At the LAK on r²SCAN geometries level, a Zn atom (bonded to 4 O; 2.80 Å from the defect) at an O vacancy holding two H (charge +2; as one H on metal and a hydroxyl; the missing O was bonded to 2 In and 1 Ga; nearest metals Ga at 1.9 Å, In at 2.0 Å, In at 2.3 Å, Ga at 3.3 Å and Zn at 3.6 Å) in a-InGaZnO4 obtained at a quenching rate of 3 K ps⁻¹ (remark: such values missed their lab check; a learned potential made the glass) shows a quadrupole coupling C_Q of ⁶⁷Zn of 25.6 MHz.
At the DFT (r2SCAN) level, a Zn atom (neighbours O at 1.81, 1.89 and 2.21 Å; H at 1.75 Å; nearest metal Ga at 2.73 Å; 1.75 Å from the defect) at an O vacancy holding two H (charge +2; as one H on metal and a hydroxyl; the missing O was bonded to 1 In and 3 Zn; nearest metals Zn at 2.0 Å, Zn at 2.0 Å, In at 2.1 Å, Zn at 2.4 Å and Zn at 3.6 Å) in amorphous mixed oxide of indium, gallium and zinc in the atomic proportions 1:1:2 (remark: such values missed their lab check; a learned potential made the glass) shows a quadrupole coupling C_Q of ⁶⁷Zn of -38.2 MHz and a field-gradient asymmetry η of 0.74.